With PBEsol, we obtain for antifluorite K$_2$Te (-1% [001] uniaxial strain) (remark: doubtful) a harmonic mean of the directional hole effective masses of 2.396 mₑ. With PBEsol, we obtain for NbRuCo2 [P4/mmm] a density of 10.35 g/cc, an average distance from each atom to its closest neighbor of 2.603 angstrom, an a-axis lattice constant of 3.691 angstrom, a lattice constant c of 3.671 angstrom and a Nb-site bond length averaged over the 12 nearest neighbours of 2.605 angstrom.